DFT results

[LDA] cubic HfAg3NaS4 (P-43m): CBM effective mass = 0.28 m_0
[MVS] CdGePSb (I212121): CBM effective mass = 0.12 m_0
[AM05] tetragonal In2MgGeN4 (I-42m): CBM effective mass = 0.11 m_0
[SOGGA11] trigonal SnAgCsCl6 (P312): CBM effective mass = 0.97 m_0
[TASK] rhombohedral PbCaK2Br6 (R3): CBM effective mass = 1.28 m_0
[r2SCAN] monoclinic Ta2YLaO8 (C2) (remark: doubtful): CBM effective mass = 1.34 m_0
[r2SCAN] tetragonal AgCaSbO4 (I-4): CBM effective mass = 0.49 m_0
[r2SCAN] BaZnBiH (P3m1): CBM effective mass = 0.06 m_0
[r²SCAN+rVV10] trigonal Rb3HCl2 (P-3m1): CBM effective mass = 0.47 m_0
[r2SCAN] NbFeP (F-43m): CBM effective mass = 0.29 m_0
[TASK] B5P2As2Sb (R3m): CBM effective mass = 0.29 m_0
[r²SCAN+D3(BJ)-ATM] monoclinic PtSrAs2O8 (C2/m) (remark: doubtful): CBM effective mass = 1.61 m_0
[r2SCAN] Ca4SbTe2Cl (I4/mmm) (remark: doubtful): CBM effective mass = 0.39 m_0
[PBEsol] AuBO2 (Fmmm) (remark: doubtful): CBM effective mass = 0.76 m_0
[rev-vdW-DF2] RaAl2Br6 (R3): CBM effective mass = 1.49 m_0
[r2SCAN] Mg3HgO4 (Imm2): CBM effective mass = 0.28 m_0
[r²SCAN+D3(BJ)-ATM] rhombohedral Al6BAs7 (R3m): CBM effective mass = 0.13 m_0
[TASK] tetragonal MgAgNaSiTe4 (I-4): CBM effective mass = 0.88 m_0
[PBEsol] rhombohedral BeMg3STe3 (R3m): CBM effective mass = 0.23 m_0
[LDA (VWN)] In2CdF4 (I4/mmm): CBM effective mass = 0.31 m_0
[LDA] rhombohedral AsSeBr (R3m): CBM effective mass = 0.35 m_0
[EV93] rhombohedral PbRb2Se2O8 (R-3m): CBM effective mass = 0.66 m_0
[PBEsol+D3] Mg2GeSe4 (I-42m) (remark: doubtful: it relaxed to a cell whose proportions differ from the given one's by over 8%): CBM effective mass = 0.73 m_0
[PBEsol] triclinic SrB2ZrS3O3 (P1) (remark: doubtful): CBM effective mass = 2.00 m_0
[r2SCAN] rhombohedral Ga4CdP4S (R3m) (remark: doubtful): CBM effective mass = 0.16 m_0
[PBEsol] trigonal RuNaF6 (P312) (remark: doubtful): CBM effective mass = 7.90 m_0
[BEEF-vdW] cubic GaB3N4 (P-43m): CBM effective mass = 0.51 m_0
[HSE06] tetragonal SnCeO4 (P4/mmm), (1+1) SL: CBM effective mass = 0.31 m_0
[r2SCAN] hexagonal ZnBaOPo (P6_3mc): CBM effective mass = 0.13 m_0
[PBEsol] triclinic AuIn2ScO6 (P-1): CBM effective mass = 1.06 m_0
[r2SCAN] tetragonal PbLiNaGeS4 (I-4): CBM effective mass = 0.46 m_0
[LDA] rhombohedral TlK2AsCl6 (R3): CBM effective mass = 0.59 m_0